rhombohedral In3Ag2Mg3 (R32) was studied in DFT-r2SCAN, where its silver 4d density of states at the Fermi energy per eV per silver atom equals 0.056, its indium 5s density of states at the Fermi energy per eV per indium atom equals 0.13 and its indium 5p density of states at the Fermi energy per eV per indium atom equals 0.53. Within DFT-r2SCAN, Y2Sc3Ru2 (C2/m) is found to have an yttrium 4d density of states at the Fermi energy per eV per yttrium atom of 0.92, a scandium 3d density of states at the Fermi energy per eV per scandium atom of 0.99 and a ruthenium 4d density of states at the Fermi energy per eV per ruthenium atom of 0.32. Within DFT-r2SCAN, ScGe3 (Cmcm) is found to have a scandium 3d density of states at the Fermi energy per eV per scandium atom of 0.46, a germanium 4s density of states at the Fermi energy per eV per germanium atom of 0.024 and a germanium 4p density of states at the Fermi energy per eV per germanium atom of 0.23. La2RuAuIn (P21/m) was studied in DFT-r2SCAN, where its lanthanum 5d density of states at the Fermi energy per eV per lanthanum atom equals 0.52, its lanthanum 4f density of states at the Fermi energy per eV per lanthanum atom equals 0.065, its ruthenium 4d density of states at the Fermi energy per eV per ruthenium atom equals 0.46, its gold 5d density of states at the Fermi energy per eV per gold atom equals 0.045, its indium 5s density of states at the Fermi energy per eV per indium atom equals 0.063 and its indium 5p density of states at the Fermi energy per eV per indium atom equals 0.48. Within DFT-r2SCAN, orthorhombic NiYSi (Pnma) is found to have an yttrium 4d density of states at the Fermi energy per eV per yttrium atom of 0.52, a nickel 3d density of states at the Fermi energy per eV per nickel atom of 0.59 and a silicon 3p density of states at the Fermi energy per eV per silicon atom of 0.42. Pd5AgZn4 (P4/mmm) was studied in DFT-r2SCAN, where its palladium 4d density of states at the Fermi energy per eV per palladium atom equals 0.12, its silver 4d density of states at the Fermi energy per eV per silver atom equals 0.054 and its zinc 3d density of states at the Fermi energy per eV per zinc atom equals 0.006. Within DFT-r2SCAN, CaAu4Zn2Sn (R-3m) is found to have a calcium 3d density of states at the Fermi energy per eV per calcium atom of 0.43, a gold 5d density of states at the Fermi energy per eV per gold atom of 0.076, a zinc 3d density of states at the Fermi energy per eV per zinc atom of 0.009, a tin 5s density of states at the Fermi energy per eV per tin atom of 0.075 and a tin 5p density of states at the Fermi energy per eV per tin atom of 0.90. Within DFT-r2SCAN, La2Pd4AgGe3 (P-4m2) is found to have a lanthanum 5d density of states at the Fermi energy per eV per lanthanum atom of 0.81, a lanthanum 4f density of states at the Fermi energy per eV per lanthanum atom of 0.097, a palladium 4d density of states at the Fermi energy per eV per palladium atom of 0.32, a silver 4d density of states at the Fermi energy per eV per silver atom of 0.085, a germanium 4s density of states at the Fermi energy per eV per germanium atom of 0.051 and a germanium 4p density of states at the Fermi energy per eV per germanium atom of 0.65. Within r2SCAN+rVV10, orthorhombic TeSe2 (Cmmm) is found to have a tellurium 5s density of states at the Fermi energy per eV per tellurium atom of 0.032, a tellurium 5p density of states at the Fermi energy per eV per tellurium atom of 0.073 and a selenium 4p density of states at the Fermi energy per eV per selenium atom of 0.18. Within r2SCAN+U+rVV10, monoclinic Cr2In3Cl7 (C2/m) is found to have an indium 5s density of states at the Fermi energy per eV per indium atom of 0.001, an indium 5p density of states at the Fermi energy per eV per indium atom of 0.003, a chromium 3d density of states at the Fermi energy per eV per chromium atom of 0.32 and a chlorine 3p density of states at the Fermi energy per eV per chlorine atom of 0.022. Within DFT-r2SCAN, Pt8Zn2Ge (C2/m) is found to have a platinum 5d density of states at the Fermi energy per eV per platinum atom of 0.61, a zinc 3d density of states at the Fermi energy per eV per zinc atom of 0.012, a germanium 4s density of states at the Fermi energy per eV per germanium atom of 0.13 and a germanium 4p density of states at the Fermi energy per eV per germanium atom of 0.27. YCu4ZnGa2 (R-3m) was studied in DFT-r2SCAN, where its yttrium 4d density of states at the Fermi energy per eV per yttrium atom equals 0.91, its copper 3d density of states at the Fermi energy per eV per copper atom equals 0.11, its zinc 3d density of states at the Fermi energy per eV per zinc atom equals 0.010, its gallium 4s density of states at the Fermi energy per eV per gallium atom equals 0.037 and its gallium 4p density of states at the Fermi energy per eV per gallium atom equals 0.52. Within DFT-r2SCAN, tetragonal AlV2Sb3 (P-4m2) is found to have a vanadium 3d density of states at the Fermi energy per eV per vanadium atom of 0.51, an aluminum 3p density of states at the Fermi energy per eV per aluminum atom of 0.045, an antimony 5s density of states at the Fermi energy per eV per antimony atom of 0.003 and an antimony 5p density of states at the Fermi energy per eV per antimony atom of 0.056. Ti3MnCu2Al3 (P-62m) was studied in DFT-r2SCAN, where its titanium 3d density of states at the Fermi energy per eV per titanium atom equals 1.04, its manganese 3d density of states at the Fermi energy per eV per manganese atom equals 0.40, its copper 3d density of states at the Fermi energy per eV per copper atom equals 0.24 and its aluminum 3p density of states at the Fermi energy per eV per aluminum atom equals 0.39. Within DFT-r2SCAN, tetragonal Pt2PdMn (P4/mmm) is found to have a manganese 3d density of states at the Fermi energy per eV per manganese atom of 0.26, a palladium 4d density of states at the Fermi energy per eV per palladium atom of 0.78 and a platinum 5d density of states at the Fermi energy per eV per platinum atom of 0.80. Within DFT-r2SCAN, Y4AlSn3 (Pmm2) is found to have an yttrium 4d density of states at the Fermi energy per eV per yttrium atom of 0.85, an aluminum 3p density of states at the Fermi energy per eV per aluminum atom of 0.32, a tin 5s density of states at the Fermi energy per eV per tin atom of 0.006 and a tin 5p density of states at the Fermi energy per eV per tin atom of 0.20. Within DFT-r2SCAN, cubic SnGaTi6 (Pm-3) is found to have a titanium 3d density of states at the Fermi energy per eV per titanium atom of 0.94, a gallium 4s density of states at the Fermi energy per eV per gallium atom of 0.015, a gallium 4p density of states at the Fermi energy per eV per gallium atom of 0.26, a tin 5s density of states at the Fermi energy per eV per tin atom of 0.018 and a tin 5p density of states at the Fermi energy per eV per tin atom of 0.18. Within DFT-r2SCAN, orthorhombic Pt4NiTa (Cmmm) is found to have a tantalum 5d density of states at the Fermi energy per eV per tantalum atom of 0.44, a nickel 3d density of states at the Fermi energy per eV per nickel atom of 1.13 and a platinum 5d density of states at the Fermi energy per eV per platinum atom of 0.49. tetragonal Y5Ca3 (P4/mmm) was studied in DFT-r2SCAN, where its calcium 3d density of states at the Fermi energy per eV per calcium atom equals 0.36 and its yttrium 4d density of states at the Fermi energy per eV per yttrium atom equals 0.51. Within r2SCAN+U, trigonal IrNiAsO6 (P-31c) is found to have a nickel 3d density of states at the Fermi energy per eV per nickel atom of 0.019, an iridium 5d density of states at the Fermi energy per eV per iridium atom of 0.63, an arsenic 4s density of states at the Fermi energy per eV per arsenic atom of 0.021, an arsenic 4p density of states at the Fermi energy per eV per arsenic atom of 0.011 and an oxygen 2p density of states at the Fermi energy per eV per oxygen atom of 0.094. Sr3MgAl8 (R3m) was studied in DFT-r2SCAN, where its strontium 4d density of states at the Fermi energy per eV per strontium atom equals 0.48 and its aluminum 3p density of states at the Fermi energy per eV per aluminum atom equals 0.39. Y4AsPTe2 (P2/m) was studied in r2SCAN+rVV10, where its yttrium 4d density of states at the Fermi energy per eV per yttrium atom equals 0.64, its arsenic 4s density of states at the Fermi energy per eV per arsenic atom equals 0.004, its arsenic 4p density of states at the Fermi energy per eV per arsenic atom equals 0.073, its phosphorus 3p density of states at the Fermi energy per eV per phosphorus atom equals 0.064, its tellurium 5s density of states at the Fermi energy per eV per tellurium atom equals 0.004 and its tellurium 5p density of states at the Fermi energy per eV per tellurium atom equals 0.090. Within DFT-r2SCAN, orthorhombic VZrCuS4 (Imma) is found to have a copper 3d density of states at the Fermi energy per eV per copper atom of 0.16, a zirconium 4d density of states at the Fermi energy per eV per zirconium atom of 0.10, a vanadium 3d density of states at the Fermi energy per eV per vanadium atom of 1.39 and a sulfur 3p density of states at the Fermi energy per eV per sulfur atom of 0.13. Within DFT-r2SCAN, Ru2AlAs (P4/mmm) is found to have a ruthenium 4d density of states at the Fermi energy per eV per ruthenium atom of 0.29, an aluminum 3p density of states at the Fermi energy per eV per aluminum atom of 0.056, an arsenic 4s density of states at the Fermi energy per eV per arsenic atom of 0.10 and an arsenic 4p density of states at the Fermi energy per eV per arsenic atom of 0.094. Within DFT-r2SCAN, tetragonal NbZr4N4 (I4/m) is found to have a zirconium 4d density of states at the Fermi energy per eV per zirconium atom of 0.39, a niobium 4d density of states at the Fermi energy per eV per niobium atom of 0.89 and a nitrogen 2p density of states at the Fermi energy per eV per nitrogen atom of 0.098. orthorhombic Cu2Pd2Ce2LaSi4 (Immm) was studied in DFT-r2SCAN, where its lanthanum 5d density of states at the Fermi energy per eV per lanthanum atom equals 0.74, its lanthanum 4f density of states at the Fermi energy per eV per lanthanum atom equals 0.075, its cerium 5d density of states at the Fermi energy per eV per cerium atom equals 0.72, its cerium 4f density of states at the Fermi energy per eV per cerium atom equals 1.53, its palladium 4d density of states at the Fermi energy per eV per palladium atom equals 0.24 and its copper 3d density of states at the Fermi energy per eV per copper atom equals 0.12. Within DFT-r2SCAN, hexagonal Zr2Hf3Sc (P-62m) is found to have a scandium 3d density of states at the Fermi energy per eV per scandium atom of 0.47, a hafnium 5d density of states at the Fermi energy per eV per hafnium atom of 0.53 and a zirconium 4d density of states at the Fermi energy per eV per zirconium atom of 0.58. Within DFT-r2SCAN, tetragonal Fe4CaRbAs4 (P4/mmm) is found to have a calcium 3d density of states at the Fermi energy per eV per calcium atom of 0.11, an iron 3d density of states at the Fermi energy per eV per iron atom of 1.13, an arsenic 4s density of states at the Fermi energy per eV per arsenic atom of 0.013 and an arsenic 4p density of states at the Fermi energy per eV per arsenic atom of 0.10. rhombohedral GaPdSrBa (R3m) was studied in r2SCAN+rVV10, where its barium 5d density of states at the Fermi energy per eV per barium atom equals 0.88, its strontium 4d density of states at the Fermi energy per eV per strontium atom equals 0.64, its palladium 4d density of states at the Fermi energy per eV per palladium atom equals 0.23, its gallium 4s density of states at the Fermi energy per eV per gallium atom equals 0.066 and its gallium 4p density of states at the Fermi energy per eV per gallium atom equals 1.12. Within r2SCAN+rVV10, monoclinic Hf2PaSe6 (C2/m) is found to have a protactinium 6d density of states at the Fermi energy per eV per protactinium atom of 0.38, a protactinium 5f density of states at the Fermi energy per eV per protactinium atom of 0.73, a hafnium 5d density of states at the Fermi energy per eV per hafnium atom of 0.59 and a selenium 4p density of states at the Fermi energy per eV per selenium atom of 0.061. Within DFT-r2SCAN, Sc2MgZrC (P4/mmm) is found to have a scandium 3d density of states at the Fermi energy per eV per scandium atom of 0.77, a zirconium 4d density of states at the Fermi energy per eV per zirconium atom of 0.98 and a carbon 2p density of states at the Fermi energy per eV per carbon atom of 0.061. orthorhombic Zn5Rh6Fe (Immm) was studied in DFT-r2SCAN, where its iron 3d density of states at the Fermi energy per eV per iron atom equals 0.29, its rhodium 4d density of states at the Fermi energy per eV per rhodium atom equals 0.60 and its zinc 3d density of states at the Fermi energy per eV per zinc atom equals 0.018.